Simulation summary

compound; case; method; remark; energy of the molecule beside the bond before it reacts (relative to the free gas and the empty glass) [eV]
amorphous SiCN:H dielectric whose H atomic fraction is 21% (represented by Si46N32C26H28); reaction Si-C + H2 → Si-H + H-C of one molecule with one Si-C bond, for a representative 1.96 Å bond between the Si under attack (bound to 3 N, 1 C) and the leaving-group C (bound to 4 Si, at 111°, 122° and 127° to the bond); r²SCAN+rVV10; "not checked against measurements; the glass is a bond-switching model; this glass's gap and easiest reactions may be those of defects"; 0.10
borophosphosilicate glass (BPSG) with 3 B and 2 P atoms per 14 Si atoms (Si28B6P4O75 cell); reaction Si-O + H2S → Si-SH + H-O of one molecule with one Si-O bond, for one representative 1.62 Å Si–O bond, attacked Si coordinated by 4 O, leaving O by 2 Si, Si–O–Si angle 136°; r²SCAN+rVV10; "not checked against measurements; the glass is a bond-switching model"; 0.49